First-principles data

C₅H₄N₂O₃S₂ (No. 2), at 4 GPa by HSE06+D3 -> calculated band gap 2.84 eV
Li2CaPH (Cmcm) by HSEsol -> calculated minimum direct energy gap 2.304 eV